Calculated properties

We ran DD-r2SCANH with spin-orbit coupling on NaBeAs (P63/mmc) and found that its excess of the least direct gap over the band gap by DD-r2SCANH is 0.28 eV. When SrPa2O6 (P-31m) is calculated with DD-r2SCANH with spin-orbit coupling, the excess of the least direct gap over the band gap by DD-r2SCANH is 0.23 eV. We ran DD-r2SCANH with spin-orbit coupling on fergusonite lutetium orthoniobate (C2/c) and found that its excess of the least direct gap over the band gap by DD-r2SCANH is 0.11 eV. When B3O4F (Ama2) is calculated with DD-r2SCANH, the excess of the least direct gap over the band gap by DD-r2SCANH is 0.11 eV. When vacancy-ordered double perovskite rubidium hexabromoplatinate(IV) is calculated with DD-r2SCANH with spin-orbit coupling, the excess of the least direct gap over the band gap by DD-r2SCANH is 0.11 eV. We ran DD-r2SCANH with spin-orbit coupling on Cs2ThO3 (caesium thorate) (C2/m) and found that its excess of the least direct gap over the band gap by DD-r2SCANH is 0.00 eV. We ran DD-r2SCANH on LiF (lithium fluoride) (P63/mmc) and found that its excess of the least direct gap over the band gap by DD-r2SCANH is 0.00 eV. When Al2(HPO4)(H2PO4)(PO4) (P1) is calculated with DD-r2SCANH, the excess of the least direct gap over the band gap by DD-r2SCANH is 0.07 eV. We ran DD-r2SCANH with spin-orbit coupling on K3Au3Bi2 (R-3m) and found that its excess of the least direct gap over the band gap by DD-r2SCANH is 0.00 eV. When CuHgPS4 (I-4) is calculated with DD-r2SCANH with spin-orbit coupling, the excess of the least direct gap over the band gap by DD-r2SCANH is 0.18 eV. We ran DD-r2SCANH with spin-orbit coupling on K2Se3 (dipotassium triselenide) (Pnma) and found that its excess of the least direct gap over the band gap by DD-r2SCANH is 0.03 eV. We ran DD-r2SCANH with spin-orbit coupling on NaInTe2 (I4/mcm) and found that its excess of the least direct gap over the band gap by DD-r2SCANH is 0.27 eV. We ran DD-r2SCANH with spin-orbit coupling on Te2S7 (C2) and found that its excess of the least direct gap over the band gap by DD-r2SCANH is 0.35 eV. When TaI3Br (C2) is calculated with DD-r2SCANH with spin-orbit coupling, the excess of the least direct gap over the band gap by DD-r2SCANH is 0.00 eV. When Tl3PbF5 (P4/nmm) is calculated with DD-r2SCANH with spin-orbit coupling, the excess of the least direct gap over the band gap by DD-r2SCANH is 0.06 eV. We ran DD-r2SCANH with spin-orbit coupling on KSbF6 (potassium antimony hexafluoride) (R-3) and found that its excess of the least direct gap over the band gap by DD-r2SCANH is 0.02 eV. We ran DD-r2SCANH with spin-orbit coupling on Pb3O4 (C2/m) and found that its excess of the least direct gap over the band gap by DD-r2SCANH is 0.09 eV. We ran DD-r2SCANH with spin-orbit coupling on CsIrS2 (P63/mmc) and found that its excess of the least direct gap over the band gap by DD-r2SCANH is 0.11 eV. We ran DD-r2SCANH on inverse spinel Mg2TiO4 (Imma) and found that its excess of the least direct gap over the band gap by DD-r2SCANH is 0.04 eV. When KNbW2Se6 (P-62m) is calculated with DD-r2SCANH with spin-orbit coupling, the excess of the least direct gap over the band gap by DD-r2SCANH is 0.00 eV. When CsCdCl3 (cesium cadmium trichloride) (P4/mmm) is calculated with DD-r2SCANH with spin-orbit coupling, the excess of the least direct gap over the band gap by DD-r2SCANH is 0.27 eV. We ran DD-r2SCANH with spin-orbit coupling on Bi2O2Se (I4/mmm) and found that its excess of the least direct gap over the band gap by DD-r2SCANH is 0.84 eV. When SrCaAl4O8 (Imm2) is calculated with DD-r2SCANH with spin-orbit coupling, the excess of the least direct gap over the band gap by DD-r2SCANH is 0.31 eV. When Ba2SnP4 (I-42d) is calculated with DD-r2SCANH with spin-orbit coupling, the excess of the least direct gap over the band gap by DD-r2SCANH is 0.31 eV.